First-principles data

At the PBE+D3(BJ) level, SrNa4Se2F2 [P4/mmm] shows an electron effective mass m* of 0.42 m_0. At the PBE+D3(BJ) level, HfCl4 [P2/c] (+1% [001] uniaxial strain, lateral dimensions fixed) shows an electron effective mass m* of 2.79 m_0. According to SCAN, MgZnHgTe3 [Imm2] (+2% biaxial strain in the (001) plane, other dimensions held) has an electron effective mass m* of 0.07 m_0. According to PBE+D3(BJ), SnGe3O8 [Immm] (+1.6% [010] uniaxial strain, lateral dimensions fixed) has an electron effective mass m* of 0.19 m_0. At the rVV10 level, 2H-WS2 [P63/mmc] (-1.5% uniaxial strain along [11-20]) (remark: doubtful) shows an electron effective mass m* of 0.54 m_0. At the r2SCAN level, 3R-AgInO2 shows an electron effective mass m* of 0.31 m_0. According to PBEsol, SnWO5 [Pmn21] has an electron effective mass m* of 0.64 m_0. At the r2SCAN+D3(BJ) level, Zn2AsI [R3m] shows an electron effective mass m* of 0.15 m_0.